Simulation summary

YIr₂Zn₄ (P4₂/mnm, no. 136) by r²SCAN → modulus of rigidity 20.3 GPa, Young's modulus E 57.8 GPa, Poisson's ratio (μ) 0.42, ρ_calc 10.6 g cm⁻³, B 123 GPa, universal anisotropy index (5G_V/G_R + K_V/K_R − 6) 2.3
LaAgAuIn (F4̄3m, no. 216) by r²SCAN → modulus of rigidity 18.0 GPa, Young's modulus E 50.2 GPa, Poisson's ratio (μ) 0.39, ρ_calc 9.97 g cm⁻³, B 79.0 GPa, universal anisotropy index (5G_V/G_R + K_V/K_R − 6) 0.02
strontium amide (P2₁/c, no. 14) by r²SCAN → modulus of rigidity 9.1 GPa, Young's modulus E 24.6 GPa, Poisson's ratio (μ) 0.34, ρ_calc 2.45 g cm⁻³, B 25.5 GPa, universal anisotropy index (5G_V/G_R + K_V/K_R − 6) 9.8; vs experiment: Sr(NH2)2 (anatase type, I41/amd): density 2.45 g/cm³ (pycnometry)
Sr₃OsO₆ (P1̄, no. 2) by r²SCAN → modulus of rigidity 29.5 GPa, Young's modulus E 81.3 GPa, Poisson's ratio (μ) 0.38, ρ_calc 6.19 g cm⁻³, B 108 GPa, universal anisotropy index (5G_V/G_R + K_V/K_R − 6) 12
La₅AuAl₁₉ (I4mm, no. 107) by r²SCAN → modulus of rigidity 34.0 GPa, Young's modulus E 88.8 GPa, Poisson's ratio (μ) 0.31, ρ_calc 4.41 g cm⁻³, B 76.4 GPa, universal anisotropy index (5G_V/G_R + K_V/K_R − 6) 0.22
Ta₅NbMo₆ (Immm, no. 71) by r²SCAN → modulus of rigidity 79.5 GPa, Young's modulus E 215 GPa, Poisson's ratio (μ) 0.35, ρ_calc 13.1 g cm⁻³, B 239 GPa, universal anisotropy index (5G_V/G_R + K_V/K_R − 6) 0.52
Sr₂CaSn₉ (P4/mmm, no. 123) by r²SCAN → modulus of rigidity 26.5 GPa, Young's modulus E 66.8 GPa, Poisson's ratio (μ) 0.26, ρ_calc 6.38 g cm⁻³, B 46.5 GPa, universal anisotropy index (5G_V/G_R + K_V/K_R − 6) 0.10
GaAl₃N₄ (P4̄3m, no. 215) by r²SCAN → modulus of rigidity 126 GPa, Young's modulus E 315 GPa, Poisson's ratio (μ) 0.25, ρ_calc 4.03 g cm⁻³, B 207 GPa, universal anisotropy index (5G_V/G_R + K_V/K_R − 6) 1.2
PdAu₆Zn (I4/mmm, no. 139) by r²SCAN → modulus of rigidity 19.4 GPa, Young's modulus E 55.9 GPa, Poisson's ratio (μ) 0.44, ρ_calc 16.8 g cm⁻³, B 149 GPa, universal anisotropy index (5G_V/G_R + K_V/K_R − 6) 1.6
Sc5MnRh6 (Immm) by r²SCAN → modulus of rigidity 67.0 GPa, Young's modulus E 175 GPa, Poisson's ratio (μ) 0.31, ρ_calc 7.71 g cm⁻³, B 153 GPa, universal anisotropy index (5G_V/G_R + K_V/K_R − 6) 0.02
PrPd₂As₂ (I4/mmm, no. 139) by r²SCAN → modulus of rigidity 40.4 GPa, Young's modulus E 108 GPa, Poisson's ratio (μ) 0.34, ρ_calc 8.68 g cm⁻³, B 114 GPa, universal anisotropy index (5G_V/G_R + K_V/K_R − 6) 0.45
SrRuRhP₂ (I4̄m2, no. 119) by r²SCAN → modulus of rigidity 47.6 GPa, Young's modulus E 123 GPa, Poisson's ratio (μ) 0.29, ρ_calc 6.33 g cm⁻³, B 90.1 GPa, universal anisotropy index (5G_V/G_R + K_V/K_R − 6) 3.4
V₆Cr₂Al (C2/m, no. 12) by r²SCAN → modulus of rigidity 63.2 GPa, Young's modulus E 163 GPa, Poisson's ratio (μ) 0.29, ρ_calc 6.04 g cm⁻³, B 125 GPa, universal anisotropy index (5G_V/G_R + K_V/K_R − 6) 0.27
AuBi₂Sb₂ (C2/m, no. 12) by r2SCAN+rVV10 → modulus of rigidity 22.1 GPa, Young's modulus E 58.9 GPa, Poisson's ratio (μ) 0.33, ρ_calc 10.2 g cm⁻³, B 57.9 GPa, universal anisotropy index (5G_V/G_R + K_V/K_R − 6) 4.6
B2 ScCu (Pm-3m) by r²SCAN → modulus of rigidity 44.6 GPa, Young's modulus E 116 GPa, Poisson's ratio (μ) 0.30, ρ_calc 5.32 g cm⁻³, B 96.1 GPa, universal anisotropy index (5G_V/G_R + K_V/K_R − 6) 0.16
β-NaFeO2-type lithium thiogallate by r²SCAN → modulus of rigidity 24.2 GPa, Young's modulus E 62.0 GPa, Poisson's ratio (μ) 0.28, ρ_calc 2.91 g cm⁻³, B 47.2 GPa, universal anisotropy index (5G_V/G_R + K_V/K_R − 6) 0.22; vs experiment: density 2.94 g/cm³ (calculated X-ray density)
CuPS3 (P42/mnm) by r²SCAN → modulus of rigidity 15.6 GPa, Young's modulus E 40.3 GPa, Poisson's ratio (μ) 0.29, ρ_calc 3.00 g cm⁻³, B 27.3 GPa, universal anisotropy index (5G_V/G_R + K_V/K_R − 6) 0.82
Pr₂Ga (Pnma, no. 62) by r²SCAN → modulus of rigidity 17.9 GPa, Young's modulus E 47.6 GPa, Poisson's ratio (μ) 0.33, ρ_calc 6.72 g cm⁻³, B 46.8 GPa, universal anisotropy index (5G_V/G_R + K_V/K_R − 6) 0.08
Mg3PdPt12 (P4/mmm) by r²SCAN → modulus of rigidity 84.9 GPa, Young's modulus E 225 GPa, Poisson's ratio (μ) 0.33, ρ_calc 17.3 g cm⁻³, B 217 GPa, universal anisotropy index (5G_V/G_R + K_V/K_R − 6) 0.42
Nb₅GaSn₂ (I4/mcm, no. 140) by r²SCAN → modulus of rigidity 84.4 GPa, Young's modulus E 217 GPa, Poisson's ratio (μ) 0.29, ρ_calc 8.73 g cm⁻³, B 168 GPa, universal anisotropy index (5G_V/G_R + K_V/K_R − 6) 0.21
Ca₃Ga₂Ge₄ (C2/m, no. 12) by r²SCAN → modulus of rigidity 32.8 GPa, Young's modulus E 82.2 GPa, Poisson's ratio (μ) 0.25, ρ_calc 4.58 g cm⁻³, B 54.3 GPa, universal anisotropy index (5G_V/G_R + K_V/K_R − 6) 0.61
Hf4C3S (R-3m) by r²SCAN → modulus of rigidity 140 GPa, Young's modulus E 342 GPa, Poisson's ratio (μ) 0.22, ρ_calc 11.8 g cm⁻³, B 201 GPa, universal anisotropy index (5G_V/G_R + K_V/K_R − 6) 0.08
Ta₂Ni₃Ga (P6₃/mmc, no. 194) by r²SCAN → modulus of rigidity 95.1 GPa, Young's modulus E 249 GPa, Poisson's ratio (μ) 0.31, ρ_calc 12.7 g cm⁻³, B 219 GPa, universal anisotropy index (5G_V/G_R + K_V/K_R − 6) 0.03
T2-Nb₅SiB₂ by r²SCAN → modulus of rigidity 157 GPa, Young's modulus E 384 GPa, Poisson's ratio (μ) 0.22, ρ_calc 7.52 g cm⁻³, B 227 GPa, universal anisotropy index (5G_V/G_R + K_V/K_R − 6) 0.03